| crystal | space group | case | method | remark | result |
|---|---|---|---|---|---|
| dissociation of adsorbed CH₃OH into adsorbed CH₂OH and H on PF₃-precovered Mo(110) (3.6 PF₃ per nm²) | - | 1.12 nm² cell | rev-vdW-DF2 | this method missed its lab check on clean surfaces' barriers; any barrier to entering the layer is left out | E_TS − E(gas-phase reactant) -0.43 eV |
| ordered Hf₀.₅Zr₀.₅O₂ | P1̄, no. 2 | Gd-for-Hf substitution (Gd_Hf), an ordered alloy | r2SCAN with HSE06 band edges | a further charge may be stable; this method missed its lab check | q_max (stable charge states) 1 e; q_min (lowest stable charge state) -1 e |
| In-Ga-Zn oxide (amorphous, 1:2:1 metal atomic ratio) | - | O atom (bonded to 2 In and 2 Zn; 3.68 Å from the defect) at interstitial H (charge -1; as a hydroxyl; nearest metals Ga at 2.3 Å, Ga at 2.4 Å, In at 2.5 Å, Ga at 2.6 Å and In at 2.9 Å) | LAK on r2SCAN geometries | such values missed their lab check; a learned potential made the glass; metals trap two of the electrons, and in HSE06 such forms are almost never as stable as charge +1; includes a lasting rearrangement of the glass | ¹⁷O quadrupolar coupling constant C_Q 1.41 MHz |
| reaction Rh(CH2CHCH2)* → Rh* + CH2CHCH2* on Al/Rh-terminated RhAl(110) precovered with 3.0 Cl per nm² | - | 1.01 nm² cell | harmonic transition-state theory on optB88-vdW//rev-vdW-DF2 | the same calculation in rev-vdW-DF2 missed its lab check on clean surfaces' barriers; DFT didn't follow the whole path | log10 of the reverse rate coefficient in s⁻¹ per surface site at 300 °C, for unit coverages of the reacting species 6.1 |
| Ir-Al compound IrAl | Pm3̄m, no. 221 | Rh-for-Ir substitution (Rh_Ir) | r2SCAN | - | Rh Bader charge -1.78 e; local magnetic moment on Rh 0 μ_B; defect relaxation volume -0.4 Å³; minimum Rh-Al distance 2.58 angstrom; minimum Rh-Ir distance 3.00 angstrom |
| MgAl₂O₄ spinel | Fd3̄m, no. 227 | K-for-Mg substitution (K_Mg) | DD-RSH-CAM | this method missed its lab check on levels | ZPL (e⁻ capture at q = 0) 6.29 eV; relaxation energy for electron capture in charge state 0 1.58 eV; mean phonon energy ħω for electron capture at q = 0 81 meV; Huang–Rhys factor (lower bound) for electron capture in the 0 charge state 19.4; classical electron capture barrier ΔE_b (initial charge 0) 3.51 eV; free-to-bound emission peak (radiative electron capture, initial q = 0) 4.71 eV |
| ordered GeSe₀.₇₅S₀.₂₅ | P1̄, no. 2 | P-for-S substitution (P_S), an ordered alloy | r2SCAN+rVV10 with HSE06 band edges | this method missed its lab check | q_max (stable charge states) 0.00 e; q_min (lowest stable charge state) -1 e |
| diffusion of the pair of substitutional Mn and a vacancy on Si sites in bulk MnP-type NiSi | - | - | r2SCAN | not checked against measurements | activation barrier for migration 1.29 eV |
| SiH₃-SiH₃ + HF reaction in water (Si–Si cleavage, cluster model of Si) | - | 4 further explicit waters, etchant at 1 mol/L, associative path | LC-ωPBE-D3(BJ)/SMD//B3LYP-D4 | this method missed its lab check; a structure keeps a stray imaginary mode | ΔG‡ measured from the separated reactants at 25 °C (TS2: Si–Si scission and H transfer) 113.3 kJ mol⁻¹ |
| non-crystalline SiOₓ of composition x = 1.75 (Si₄₀O₇₀ cell) | - | reaction Si-Si + HCl → Si-Cl + H-Si of one molecule with one Si-Si bond, mean over 3 typical bonds | rev-vdW-DF2 on r2SCAN+rVV10 geometries | barely checked against measurements; the glass is a bond-switching model; probably about 0.2 eV too low, to judge by coupled cluster on molecules; many such bonds gave no path | TS energy (relative to the isolated molecule and bare glass) 1.61 eV; reaction barrier measured from the molecule's most stable state beside the bond 1.80 eV |
| hexagonal GaN | - | Be–B defect pair (Beᵢ–B_Ga), charge +2, atom: N with 1 B at 1.55 Å, 1 Be at 1.86 Å and 3 Ga at 2.07 to 2.22 Å, 1.6 Å from the defect | r2SCAN ΔSCF | such values missed their lab check | change in nitrogen 1s binding energy from its perfect-crystal value 1.60 eV; initial-state term of ΔE_B(N 1s) (defective minus perfect crystal) 1.62 eV; ΔE_B(N 1s) due to final-state effects (vs. the pristine host) -0.02 eV |
| layered hexagonal phase of AlN containing magnesium at 8.33% and silicon at 8.33% of the cation sites, constrained to stay flat | - | clamped to the wurtzite phase's (0001) plane at +1% biaxial strain, one quasi-random Al40Mg4Si4N48 cell | r2SCAN+rVV10 | - | cell volume divided by the number of cation sites 18.57 Å³; c-to-a ratio 1.385; average in-plane stress (positive = tensile, negative = compressive) -26.4 GPa |
| HfO₂ layer on the (0001) surface of GaN | - | Ga atom (bonded to 4 N at 1.93 to 2.01 Å; 2.0 Å from the defect's centre; 1.5 Å into the GaN from the interface at the N face (000-1) of GaN) at an N dangling bond (backed by three Ga) (charge +1; 0.9 Å into the GaN from the interface at the N face (000-1) of GaN) in a stack | HSE06 ΔSCF | atoms' shifts narrowly missed their lab check; one small model of the interface; the defect has rebonded away from its first site | ΔE_B(Ga 2p) relative to the same atom in the defect-free system 0.20 eV |
| gaseous Al(SiCl3)Cl2 | - | name: dichloro(trichlorosilyl)aluminium | G0W0@ωB97X-D3(BJ)//ωB97X-D3(BJ) | - | negative of the energy of occupied level 1 relative to vacuum, counted from the highest, degenerate levels grouped 10.7 eV |
| low-density a-InGaZnO₄ (ρ = 4.75 g/cm³) | - | O atom (bonded to 3 In and 1 Zn; to 1 In, 1 Ga and 1 Zn without the defect; 3.32 Å from the defect) at interstitial H (charge -1; as a hydroxyl; nearest metals Zn at 2.6 Å, Zn at 2.7 Å, In at 3.0 Å, Ga at 3.5 Å and In at 3.8 Å) | r2SCAN | such values missed their lab check; a learned potential made the glass; the structure isn't a minimum in HSE06; metals trap two of the electrons, and in HSE06 such forms are almost never as stable as charge +1; includes a lasting rearrangement of the glass | ¹⁷O quadrupolar coupling constant C_Q 1.63 MHz; EFG asymmetry parameter η 0.61 |
| bare Pt(111) slab | - | C atom (in C2H5; bonded to 2 H and C, and to Pt of the surface; one of 2 alike) of reacted AlEt3 (split into C2H5Al (on Pt) and 2 × C2H5 (on Pt)), coverage 0.94 per nm² | r2SCAN on r2SCAN+rVV10 geometries | other products may be lower | ground-state Bader charge of C -0.04 e; final-state Bader charge of C, including the core-hole charge -1.03 e; screening electrons gained by the adsorbate with the core hole (Bader count, which overstates charge transfer) 0.82 |
| wurtzite AlN | P63mc | Na on Al's site, net spin 1 μB at charge -1 and 0 μB at charge -2 | HSE06 | such values missed their lab check | E_rel (q = -1, from the q = -2 geometry) 0.64 eV; Huang-Rhys parameter for charge state -1, from the relaxed geometry of charge state -2 9.5; effective phonon frequency ħΩ for charge state -1 in the -1/-2 configuration coordinate diagram 57 meV; E_rel (q = -2, from the q = -1 geometry) 0.81 eV; Huang-Rhys parameter for charge state -2, from the relaxed geometry of charge state -1 11; effective phonon frequency ħΩ for charge state -2 in the -1/-2 configuration coordinate diagram 63 meV |
| reactant complex of the gas-phase ligand exchange Ir(EtCp)(cod) + AlCl3 → Ir(cod)Cl + Al(EtCp)Cl2 | - | singlet; cod: 1,5-cyclooctadiene | PBE0-D3(BJ)//ωB97X-D3(BJ) | not checked against measurements | H(298 K) − ΣH(free reactants, 298 K) -76.8 kJ mol⁻¹ |
| SiHCl₃* → SiHCl₂* + Cl* on Br-precovered, Si-terminated tetragonal MoSi₂(112) (6.5 Br/nm²) | - | 1.24 nm² cell | harmonic transition-state theory on rev-vdW-DF2 | this method missed its lab check on clean surfaces' barriers; the layer has a lower arrangement that the search missed; the barrier may be too high, as the path starts above the reactants' lowest state; the surface itself rearranges; counts from the reactant's rearranged layer; the top may be too high, as its layer is in a higher form than the reactant's | log10(reaction probability per collision from the gas) at 300 °C, site blocking by the layer ignored -21.1 |
| α-Al₂O₃ | - | Cl–C defect pair (Cl_O–C_O), charge 0, spin 1/2, about C1 symmetry, nucleus: Al with 5 O at 1.86 to 2.08 Å and 1 C at 1.90 Å, 1.9 Å from the atom with the most spin | PBEsol on HSE06 geometries | - | aluminum-27 nuclear quadrupole coupling eQV_zz/h -14.7 MHz; Voronoi atomic spin population ρ 0.018 electrons |
| GaSb | F-43m | Zn on Ga's site at the Sb core of the 90° Shockley partial, Burgers vector 1/6⟨112⟩, line along ⟨110⟩, glide plane (111), core structure: glide set, with the double-period reconstruction, one defect per 17.3 Å of line | r2SCAN | this method missed its lab check in Si; includes the potential of a charged line, which depends on the cell | defect–dislocation binding energy at E_F = E_V + 0.07 eV, positive for attraction 0.40 eV; defect–dislocation binding energy at E_F = E_V + 0.35 eV, positive for attraction 0.40 eV |
| monolayer MoS2, with one top S in 16 missing | - | reaction WF6 → WF5* + F* (dissociative adsorption), 1.40 nm² cell | r2SCAN+rVV10 | the saddle covers only part of the step | zero-point vibrational contribution to the activation energy out of the adsorbed precursor state -0.03 eV; ZPE correction to the transition state energy, referenced to the separated reactants -0.03 eV |
| missing O atom near the interface of a SiO₂ film on Si(110) | - | 2.6 Å into the amorphous SiO2 from interface 1, total charge 0, reaction: Si-Si + H2 → Si-H + H-Si | HSE06 + transition-state theory with a kT/h prefactor | one path at one site in one model; may include a change elsewhere in the stack; not checked against measurements | order of magnitude, log10(k/s⁻¹), of the forward rate with zero-point vibrational energy correction at 125 °C -14.7; order of magnitude, log10(k/s⁻¹), of the forward rate with zero-point vibrational energy correction at 400 °C -3.2; log10 of the ZPE-corrected reverse rate constant in s⁻¹ at 125 °C -23.2; log10 of the ZPE-corrected reverse rate constant in s⁻¹ at 400 °C -8.2 |
| near-surface diffusion of N deeper into Co/Si-terminated CoSi(100) | - | 1.3 N atoms/nm², from its most stable site up to 2.15 Å deep to that 2.15 to 4.3 Å deep | RPBE + harmonic transition-state theory on rescaled rev-vdW-DF2 geometries and vibrations | not checked against measurements; a lower route may have been missed | log₁₀ k (T = 200 °C, k in s⁻¹) -4.1; log₁₀ k (T = 300 °C, k in s⁻¹) -1.1; log₁₀ k (T = 400 °C, k in s⁻¹) 1.0 |
| InN (indium nitride) | P6₃mc, no. 186 | wurtzite structure, in shear on (0001) along [2-1-10], other stresses relaxed | RPBE | not checked against measurements | shear strain (engineering) at peak stress 28 % |
| a-InGaO (In:Ga = 2:1) | - | O atom (bonded to 1 In and 2 Ga; 3.56 Å from the defect) at interstitial H (charge +1; as a hydroxyl; nearest metals In at 2.5 Å, In at 2.6 Å, In at 2.7 Å, In at 2.7 Å and Ga at 3.2 Å) | HSE06 on r2SCAN geometries | such values missed their lab check; a learned potential made the glass | ¹⁷O quadrupolar coupling constant C_Q 5.41 MHz |
| the reaction cyclo[C(CF3)CHC(CF3)OSiO]* → SiOC(CF3)(CHC(CF3)(O))* on Ir(111) | - | - | rev-vdW-DF2 | - | d_TS(O-Si), breaking bond 2.27 angstrom; magnitude of the TS imaginary frequency with the slab atoms held fixed 37 cm^-1; net Bader charge of the adsorbate at the transition state 0.23 e; ΔE_ZPE‡ for the forward reaction -0.04 eV |
| m-HfO₂ | - | W–Sr defect pair (W_Hf–Sr_Hf), charge -1, spin 1/2, about C1 symmetry, nucleus: W with 7 O at 1.88 to 2.23 Å, part of the defect and with the most spin | HSE06 | transition-metal guests' couplings missed their lab check; the orbital term is left out, and may be large; the isotropic part lacks core polarization; in a test radical the isotropic part was over 25% off the all-electron value | ¹⁸³W anisotropic HFCC (A∥ − A_iso)/2 -32.1 MHz |
| amorphous In-Ga-Zn oxide (In:Ga:Zn = 1:1:2) | - | O atom (bonded to 3 In and 1 Zn; 2.81 Å from the defect) at an O vacancy (charge +2; the missing O was bonded to 2 In and 2 Zn; nearest metals Zn at 2.3 Å, In at 2.3 Å, In at 2.4 Å, Zn at 2.9 Å and Zn at 3.2 Å) | LAK on r2SCAN geometries | such values missed their lab check; a learned potential made the glass; includes a lasting rearrangement of the glass | ¹⁷O quadrupolar coupling constant C_Q 1.84 MHz |
| protolysis of Al(CH₃CH(CH₃)O)(CH₃)₂ by CH₃CH₂OH in the gas phase, giving Al(CH₃CH₂O)(CH₃)₂ and CH₃CH(CH₃)OH | - | - | ωB97X-D3(BJ) | - | length of the reacting Al–O bond in the first reactant 1.70 angstrom; MBO(Al–O) for the reacting bond in the first reactant 1.14; Hirshfeld atomic charge on aluminum in reactant 1 0.61 e; R_H–O (reacting bond in reactant 2) 0.96 angstrom; H-O Mayer BO (reacting bond, reactant 2) 0.98 |
| atomic H adsorbed on Al-terminated Al3Ti(110) precovered with 8.6 CH3 per nm² | - | 1.4 nm² cell | optB88-vdW//rev-vdW-DF2 | the same calculation in rev-vdW-DF2 missed its lab check on clean surfaces; the surface itself rearranges; the layer rearranges into a lower form than its reference; the layer is metastable | formation energy with H₂(g) as the reference state -0.26 eV; E_ads − E_ads(clean surface), positive if weaker -0.12 eV |
| individual B atom on the (0001) surface of Hf | - | - | PBEsol | not checked against measurements | energy of adsorption from the free atom (negative for stable adsorption) -6.078 eV |